As3 Ga3 In1 N1 (Pm); HSE06 hybrid DFT; N(E) within ~0.2 eV of E$_F$: 0.015 states/eV per atom
NbW2Pd3 (P4/mmm); PBEsol+SOC; N(E) within ~0.2 eV of E$_F$: 0.686 states/eV per atom